Simulation summary

Crystal; Symmetry; Case; Theory; Remark; Result
sinoite (disilicon dinitride oxide); -; fluorine substituting for oxygen (FO), spin-polarized, total moment 0 μB at charge state +1 and 1 μB at charge state 0; DD-r2SCAN; "one charge is never the lowest (negative U); from an extrapolated curve; such values missed their lab check"; relaxation energy (charge 0, from the geometry of charge +1) 3.29 eV
2H-WS2; P63/mmc; Ti on W's site, net spin 0 μB at charge 0 and 1 μB at charge -1; HISS; such values missed their lab check; "relaxation energy (charge 0, from the geometry of charge -1) 0.01 eV; Huang Rhys factor (charge 0, from the geometry of charge -1) 0.45; effective phonon energy (charge 0, along the 0/-1 configuration coordinate) 21 meV; relaxation energy (charge -1, from the geometry of charge 0) 0.01 eV; Huang Rhys factor (charge -1, from the geometry of charge 0) 0.46; effective phonon energy (charge -1, along the 0/-1 configuration coordinate) 21 meV"
alpha-alumina; R-3c; interstitial hydrogen next to carbon substituting for oxygen (H_i–C_O), spin-polarized, total moment 1 μB at charge state -2 and 0 μB at charge state -3; DFT-HSE06; "one charge is never the lowest (negative U); the pair isn't bound at some charges; such values missed their lab check"; "relaxation energy (charge -2, from the geometry of charge -3) 2.25 eV; Huang Rhys factor (charge -2, from the geometry of charge -3) 40; effective phonon energy (charge -2, along the -2/-3 configuration coordinate) 51 meV; relaxation energy (charge -3, from the geometry of charge -2) 2.42 eV; Huang Rhys factor (charge -3, from the geometry of charge -2) 43; effective phonon energy (charge -3, along the -2/-3 configuration coordinate) 51 meV"
alpha-quartz silica; P3221; vacancy on the silicon sublattice next to tin substituting for silicon (VSi–SnSi), total magnetic moment 1 μB for q = -1 and 0 μB for q = -2, metastable configuration at q = -2; DD-r2SCAN; "the same atoms are lower as another defect; it has rearranged away from the named sites; such values missed their lab check"; "relaxation energy (charge -1, from the geometry of charge -2) 1.97 eV; relaxation energy (charge -2, from the geometry of charge -1) 1.76 eV"